Ca₄Ga₆O₁₂(O₂) (Cmc2₁), (010) face by r2SCAN (remark: perhaps lowered by a distortion) -> E_surf 1.23 J/m²
SnS (P2₁/m) by r2SCAN+rVV10 -> magnetic moment 0.00 μB per atom
Ir₂Si₃S₃ (R-3), (0001) face by r2SCAN+rVV10 -> E_vac − E_VBM 5.77 eV
NaGaS₂ (C2/c) by r2SCAN+rVV10 -> magnetic moment 0.00 μB per atom
Cs₃VMo₂(SO₄)₆ (P-3) by PBE0 -> heat of formation -1.76 eV atom⁻¹
K₈FeSb₇S₁₆ (C2), (110) face, slab: large by the study of adsorption in HSE06+D4 (starting from r2SCAN+rVV10's structures) (remark: on one of two sides that nearly tie) -> hydrogen adsorption energy E_ads at the HSE06-D4 level -0.40 eV
Cu₂Ti₂O₅ (P-1) by HSE06 -> computed lowest direct bandgap 2.99 eV
YBe₃ (R-3m) by r2SCAN -> computed band-gap energy 0.00 eV
MgHfN2 (P3m1), (01-11) surface by r2SCAN (remark: may be polar) -> E_surf 1.71 J/m²
Ag₈InAl₆MoF₃₂ (P-1), (101) face by r2SCAN (remark: perhaps lowered by a distortion) -> E_surf 0.57 J/m²
KSrCaYTe₄ (P2/m), neutral Te vacancy (V_Te) by r2SCAN+rVV10 -> change in net spin moment caused by a single vacancy 0.00 μ_B
stannite Cu₂ZnGeS₄ (I-42m) by r2SCAN -> compression modulus 83 GPa
Ca3Mn2(CN2)5 (C2/m) by r2SCAN+rVV10 -> crystallographic density Dx 2.76 g/cm³, E_hull (compound itself excluded from the hull) 19 meV per atom, atomization energy per atom 5.76 eV atom⁻¹
Hf₂Te₁₁ (C2/m) by r2SCAN+D4 -> modulus of elasticity in shear 10 GPa, Young's modulus (Y) 25 GPa
Ti2Re2AlC3 (P63/mmc) by r2SCAN -> heat of formation -0.52 eV atom⁻¹
CsBeAlTe₃ (C2/c) by r2SCAN+rVV10 -> atomic volume 33.1 A^3/atom